Simulation summary

With MACE-MPA-0 (machine-learned potential), we obtain for Sn4C3Ge (space group P-43m) an isotropic shear modulus μ (Hill approximation) of 38.25 GPa, a polycrystalline Young's modulus (Hill) of 102.0 GPa, an elastic constant C11 of 134.7 GPa, an elastic constant C12 of 85.36 GPa, an elastic constant C44 of 51.32 GPa and a polycrystalline Poisson's ratio ν (Hill average) of 0.333. Calculations on Sn2PtS6 (space group P-3m1) with DFT-LDA yield an isotropic shear modulus μ (Hill approximation) of 30.18 GPa, a polycrystalline Young's modulus (Hill) of 75.47 GPa, an elastic constant C11 of 165.5 GPa, an elastic constant C12 of 49.88 GPa and an elastic constant C13 of 31.42 GPa. With SevenNet-0 (machine-learned potential), we obtain for Li2SrMgP2O8 (space group P-3) an isotropic shear modulus μ (Hill approximation) of 46.59 GPa, a polycrystalline Young's modulus (Hill) of 118.2 GPa, an elastic constant C11 of 154.0 GPa, an elastic constant C12 of 62.95 GPa, an elastic constant C13 of 50.15 GPa and an elastic constant C33 of 135.5 GPa. With PBEsol+D3, we obtain for LiO4I (space group I41/a) (remark: doubtful: the cell is unstable against strain in DFT) an isotropic shear modulus μ (Hill approximation) of 11.79 GPa, a polycrystalline Young's modulus (Hill) of 32.71 GPa, an elastic constant C11 of 80.37 GPa, an elastic constant C12 of 42.42 GPa, an elastic constant C13 of 31.35 GPa and an elastic constant C33 of 67.87 GPa. Calculations on Ta2ReMoP4 (space group Pmm2) with PET-OMAD-S (machine-learned potential) yield an isotropic shear modulus μ (Hill approximation) of 109.0 GPa, a polycrystalline Young's modulus (Hill) of 280.1 GPa, a polycrystalline Poisson's ratio ν (Hill average) of 0.285, an aggregate compressional wave velocity V_P of 5.766 km/s, a transverse elastic wave velocity in the polycrystal of 3.164 km/s and a θ_D from elastic constants of 429.3 K. With PET-OMat-S (machine-learned potential), we obtain for ScAl5N6 (space group P3m1) an isotropic shear modulus μ (Hill approximation) of 92.68 GPa, a polycrystalline Young's modulus (Hill) of 237.0 GPa, an elastic constant C11 of 329.3 GPa, an elastic constant C12 of 117.4 GPa, an elastic constant C13 of 102.0 GPa and an elastic constant C33 of 306.4 GPa. With PET-OMat-S+D3(BJ) (machine-learned potential), we obtain for InGaAlP3 (space group Cm) an isotropic shear modulus μ (Hill approximation) of 40.63 GPa and a polycrystalline Young's modulus (Hill) of 103.7 GPa. With SevenNet-l3i5 (machine-learned potential), we obtain for NiZrO3 (space group R3c) an isotropic shear modulus μ (Hill approximation) of 63.19 GPa, a polycrystalline Young's modulus (Hill) of 167.9 GPa, a polycrystalline Poisson's ratio ν (Hill average) of 0.328, an aggregate compressional wave velocity V_P of 6.641 km/s, a transverse elastic wave velocity in the polycrystal of 3.357 km/s and a θ_D from elastic constants of 493.2 K.